Calculated properties

Crystal	Functional	Remark	Energy relative to bulk Re (at its deepest site) [eV]	Energy relative to an adatom on the pristine sheet (at its deepest site) [eV]
Re adatom on free-standing graphene with a H-passivated six-atom pore (one ring missing), one H on each of the 6 rim atoms	r2SCAN+rVV10	this method missed its lab check; a lower state that displaces an atom of the sheet isn't counted	7.15	-0.64